Computed values

- In5AlN4As2 (P3m1): r2SCAN (remark: without LO-TO splitting) maximum zone-center phonon frequency (no LO-TO splitting) 698 cm⁻¹
- Ca₂GeSiN₄ (I4̄, tetragonal): LDA (remark: doubtful: it includes the strain energy of another functional's geometry) heat of formation -1.24 eV atom⁻¹
- Cu₂SiO₃ (Cmc2₁, orthorhombic), +1.6% biaxial strain in the (100) plane: rVV10 elastic strain energy 6.255 meV per atom, average in-plane stress (σxx + σyy)/2 (tensile > 0) 4.752 GPa
- InGaAl₂N₄ (R3m, rhombohedral), -3.6% biaxial strain in the (0001) plane: PET-OMAD-S (machine-learned potential) mean atomic volume 11.3 Å³ per atom
- HfZrGe₂O₈ (I4̄m2, tetragonal): r2SCAN (remark: without LO-TO splitting) maximum zone-center phonon frequency (no LO-TO splitting) 915 cm⁻¹
- SrPdCl₆ (R3̄m, rhombohedral): r2SCAN (remark: doubtful) effective mass of electrons 0.36 m_0
- GeSi3 (P3m1), +1.2% biaxial strain in the (0001) plane: HSE06 computed Eg (direct) 1.169 eV
- InGaS₃ (Cmc2₁, orthorhombic), -1% uniaxial strain along [100]: rVV10 (remark: without LO-TO splitting) maximum zone-center phonon frequency (no LO-TO splitting) 360 cm⁻¹
- Cu₅Mg (R32, rhombohedral): PBEsol mean atomic volume 12.3 Å³ per atom
- Fr2AsIBr4 (I4mm): PET-MAD-S 1.6 (machine-learned potential) (remark: without LO-TO splitting) maximum zone-center phonon frequency (no LO-TO splitting) 222 cm⁻¹
- orthorhombic ZnGeN2 (Pna21): HSE06+BSE RI at 589 nm (incl. excitons) 2.445 [lab value: ZnGeN2 (Pna21): refractive index = 2.34 (film, at 632.8 nm, in the basal plane, TM guided mode, assumed to be n_y)]
- Pt₅Ga (C2/m, monoclinic): MACE-MPA-0 (machine-learned potential) minimum optical phonon frequency ω_min at the Γ point (imaginary modes negative) 38.56 cm⁻¹
- fluorite-type LaH2 (Fm-3m), +1% biaxial strain in the (110) plane: MS-PBEl mean density of states in a window of roughly ±0.2 eV centred on EF 0.309 states/eV per atom, average band velocity magnitude at EF 5.264 10⁵ m/s, elastic strain energy 1.126 meV per atom, average in-plane stress (σxx + σyy)/2 (tensile > 0) 1.312 GPa
- ZrNi₅ (Cmmm, orthorhombic), +1.6% uniaxial strain along [010]: PBEsol minimum optical phonon frequency ω_min at the Γ point (imaginary modes negative) 139.2 cm⁻¹
- Mg₂Bi₂O₇ (C2/m, monoclinic): HSEsol effective mass of electrons 0.29 m_0
- Al₃BP₃As (Pmm2, orthorhombic): HSE06 computed Eg (direct) 1.500 eV
- LiNO₃ (R3̄c, rhombohedral): PBEsol+U minimum optical phonon frequency ω_min at the Γ point (imaginary modes negative) 128.8 cm⁻¹
- beta-Sn, +1.5% uniaxial strain along [100]: PBEsol minimum optical phonon frequency ω_min at the Γ point (imaginary modes negative) 41.67 cm⁻¹
- TiSiC₂ (P6₃mc, hexagonal): rMS-RPBEl heat of formation -0.12 eV atom⁻¹
- Na₃TaS₄ (P4̄3m, cubic): PBEsol B0 9 GPa
- As₂Te₃ (C2/m, monoclinic): HLE16 computed energy gap 0.46 eV [lab value: As2Te3 (monoclinic, C2/m): band gap = 1.0 eV (0 K)]
- Ni₂Co₃ (I4/mmm, tetragonal): LDA mean density of states in a window of roughly ±0.2 eV centred on EF 1.294 states/eV per atom, DOS spin polarization near EF -72.95 %, largest local spin magnetic moment μ_spin 1.688 Bohr magnetons
- Na₂SiSeO₆ (R3, rhombohedral): HSE06 computed Eg (direct) 5.308 eV
- ZnTeO₄ (P2/c, monoclinic): RS-DDH computed Eg (direct) 3.767 eV